Calculated properties

acid hydrolysis of the Cd–Se bond in the CdSe cluster model Cd(OH)(H2O)2-SeH by aqueous H3O⁺ (hydrolysis reaction, 3 additional explicit waters, etchant concentration 1 mol/L) was studied in LC-ωPBE-D3(BJ)/SMD//B3LYP-D4 (remark: this method missed its lab check; includes the metal's uptake of water; the metal may hold too few waters), where its Gibbs energy of the reactant complex relative to the separated reactants (25 °C) equals -46.8 kJ/mol and its Gibbs energy of the product complex relative to the separated reactants (25 °C) equals -8.4 kJ/mol. An ordered monolayer of the phosphonic acid C2H7O3P (R-PO(OH)2 → RPO3H* + ½ H2, R = ethyl) on adsorbate-free Rh(111) surface was studied in BEEF-vdW on rev-vdW-DF2 geometries (remark: not checked against measurements; a small difference, which magnifies errors), where its reaction energy per added molecule (on going from 3.22 to 4.02 per nm², negative if favourable) equals -1.0 eV and its reaction energy per added molecule (on going from 4.02 to 4.60 per nm², negative if favourable) equals 0.4 eV.